Simulation summary

When monoclinic NbWTi2O8 (space group No. 8) (-0.5% isotropic strain within the (001) plane) is calculated with r2SCAN, the longest distance from Ti to its first shell of neighbours is 2.172 Å and the strain normal to the (001) plane is 0.363 %.
We ran PBE+D3(BJ) on FeOCl-type TiNBr (+1.5% isotropic strain within the (001) plane) and found that its longest distance from Ti to its first shell of neighbours is 2.025 Å and its strain normal to the (001) plane is -1.179 %.
We ran LDA on B27 TiSi (-2.4% [100] uniaxial strain) and found that its longest distance from Ti to its first shell of neighbours is 2.694 Å and its mean transverse strain is 0.665 %.
We ran PBE on orthorhombic TiPtSi2 (space group No. 31) and found that its longest distance from Ti to its first shell of neighbours is 2.755 Å.
We ran PBE on TiW2 (space group Cmmm) (-1.5% biaxial strain in the (001) plane) and found that its longest distance from Ti to its first shell of neighbours is 3.212 Å and its strain normal to the (001) plane is 1.674 %.
We ran PBE on brookite TiO2 (-4.5% isotropic strain within the (001) plane) and found that its longest distance from Ti to its first shell of neighbours is 2.086 Å and its strain normal to the (001) plane is 4.593 %.
We ran PBE on orthorhombic ordered Zr0.5Ti0.5Si2 (space group No. 38) and found that its longest distance from Ti to its first shell of neighbours is 2.799 Å.
We ran PBE on orthorhombic SrPbTi2O6 (space group No. 25) (+1.2% [010] uniaxial strain) and found that its longest distance from Ti to its first shell of neighbours is 2.047 Å and its mean transverse strain is -0.812 %.
We ran PBE on monoclinic ordered Hf0.375Ti0.625Si (space group No. 6) (+1.5% isotropic strain within the (001) plane) and found that its longest distance from Ti to its first shell of neighbours is 2.824 Å and its strain normal to the (001) plane is -0.778 %.
We ran PBEsol on monoclinic HfZr2TiO8 (space group No. 6) (+1.5% isotropic strain within the (001) plane) and found that its longest distance from Ti to its first shell of neighbours is 2.036 Å and its strain normal to the (001) plane is -2.384 %.
We ran r2SCAN on monoclinic Hf2TiIrSi4 (space group No. 6) (-1.5% [010] uniaxial strain) and found that its longest distance from Ti to its first shell of neighbours is 2.827 Å and its mean transverse strain is 0.613 %.
When monoclinic Nb2TiVO8 (space group No. 8) (+0.75% [001] uniaxial strain) is calculated with LDA, the longest distance from Ti to its first shell of neighbours is 2.300 Å and the mean transverse strain is -0.223 %.
We ran r2SCAN on C54-TiSi2 and found that its longest distance from Ti to its first shell of neighbours is 2.780 Å.
When monoclinic TiNb2N3 (space group No. 12) (+1.5% isotropic strain within the (001) plane) is calculated with PBEsol, the longest distance from Ti to its first shell of neighbours is 2.142 Å and the strain normal to the (001) plane is -1.139 %.
We ran PBE on orthorhombic TiMo (space group No. 65) (+1% isotropic strain within the (001) plane) and found that its longest distance from Ti to its first shell of neighbours is 3.210 Å and its strain normal to the (001) plane is -1.035 %.
When orthorhombic TiMoP (space group No. 31) (-1.2% isotropic strain within the (001) plane) is calculated with PBEsol, the longest distance from Ti to its first shell of neighbours is 2.727 Å and the strain normal to the (001) plane is 0.930 %.